Calculated properties

We ran a photodiode's simulation (drift-diffusion, with HSE06's gap and AMSET on r2SCAN's bands) on CdAg3I3 (C2/m) and found that its PD bandwidth is 1.90 GHz, its efficiency-bandwidth product is 1.90 GHz, its J_sat is 57.7 A/cm² and its QE at 355 nm is 100 %. When WK2Se4 (Pnma) is calculated with a photodiode's simulation (drift-diffusion, with HSE06's gap and carriers and r2SCAN+rVV10's spectrum) (remark: for evenly absorbed light, since the calculation absorbs none), the PD bandwidth is 2.52 GHz and the J_sat is 932.5 A/cm². When Al2Ag2TeSe3 (C2) is calculated with a photodiode's simulation (drift-diffusion, with HSE06's gap and AMSET on r2SCAN's bands), the PD bandwidth is 11.50 GHz, the efficiency-bandwidth product is 11.50 GHz, the J_sat is 486.5 A/cm² and the QE at 355 nm is 100 %. We ran a photodiode's simulation (drift-diffusion, with HSE06's gap and AMSET on r2SCAN's bands) on HfSr7N6 (Pbcn) and found that its PD bandwidth is 3.08 GHz, its efficiency-bandwidth product is 3.08 GHz, its J_sat is 286.1 A/cm² and its QE at 355 nm is 100 %. When β-HfMo2O8 (C2/c) is calculated with a photodiode's simulation (drift-diffusion, with HSE06's gap and AMSET on r2SCAN's bands), the PD bandwidth is 0.94 GHz, the efficiency-bandwidth product is 0.94 GHz, the J_sat is 101.3 A/cm² and the QE at 248 nm is 100 %. When CdSbS2Br (C2/m) is calculated with a photodiode's simulation (drift-diffusion, with HSE06's gap and carriers and r2SCAN+rVV10's spectrum) (remark: for evenly absorbed light, since the calculation absorbs none), the PD bandwidth is 2.59 GHz and the J_sat is 3255.8 A/cm². We ran a photodiode's simulation (drift-diffusion, with HSE06's gap and AMSET on r2SCAN's bands) on SnP2S6 (R3) and found that its PD bandwidth is 2.90 GHz, its efficiency-bandwidth product is 2.90 GHz, its J_sat is 173.7 A/cm² and its QE at 355 nm is 100 %. We ran a photodiode's simulation (drift-diffusion, with HSE06's gap and carriers and r2SCAN's spectrum) on AlHg2CuS4 (I-4) (remark: for evenly absorbed light, since the calculation absorbs none) and found that its PD bandwidth is 4.26 GHz and its J_sat is 1632.1 A/cm².